monoclinic HfO2 in P2_1/c, monoclinic, sulfur–zirconium defect pair (S_O–Zr_Hf), charge 0, on the O site with 3 Hf at 2.04 to 2.14 Å, atom: S with 4 Hf at 2.37 to 3.18 Å, 1 Zr at 2.55 Å and 8 O at 2.68 to 3.00 Å, part of the defect by HSE06 ΔSCF on r²SCAN geometries (remark: such values missed their lab check, which had only other elements) -> S 2p BE shift referenced to the sulfur-on-oxygen defect with charge 0 0.00 eV
β-Ga2O3, chlorine–sulfur defect pair (Cl_O–S_O), charge +1, on the O site with 3 Ga at 1.84 to 1.94 Å, atom: S with 3 Ga at 2.18 to 2.29 Å and 2 O at 2.81 Å, part of the defect by r²SCAN ΔSCF (remark: such values missed their lab check, which had only other elements) -> S 2p BE shift referenced to the sulfur-on-oxygen defect with charge 0 0.37 eV, initial-state S 2p binding-energy shift with respect to the S_O defect with charge 0 0.40 eV, core-hole screening contribution to the S 2p binding-energy shift with respect to substitutional S_O with charge 0 -0.03 eV
AlN, sulfur–sulfur defect pair (S_N–S_N), charge 0, atom: S with 4 Al at 2.20 to 2.42 Å, part of the defect by PBEsol ΔSCF on r²SCAN geometries (remark: such values missed their lab check, which had only other elements) -> S 2p BE shift referenced to the sulfur-on-nitrogen defect with charge +1 -0.75 eV
GaAs, sulfur–silicon defect pair (S_As–Si_Ga), charge 0, atom: S with 3 Ga at 2.34 to 2.35 Å, part of the defect by HSE06 ΔSCF on r²SCAN geometries (remark: such values missed their lab check, which had only other elements; one k-point can split like atoms by about 0.3 eV) -> S 2p BE shift referenced to the sulfur-on-arsenic defect with charge +1 -1.23 eV
monolayer WS2 capped with amorphous HfO2, S atom (bonded to 3 W at 2.38 to 2.39 Å; 3.0 Å from the defect's centre; 1.6 Å into the monolayer WS2 from the interface) at an O dangling bond (backed by two Hf) with Cl in place of the O (charge 0; 1.0 Å into the amorphous HfO2 from the interface) in a stack by PBEsol ΔSCF on HSE06+D3(BJ) geometries (remark: atoms' shifts narrowly missed their lab check; one small model of the interface) -> ΔEB(S 2p) relative to the mean defect-free monolayer WS2 line -0.09 eV, initial-state part of the S 2p shift (relative to the mean line inside the monolayer WS2 without the defect) -0.08 eV, final-state (screening) part of the S 2p shift (relative to the mean line inside the monolayer WS2 without the defect) -0.01 eV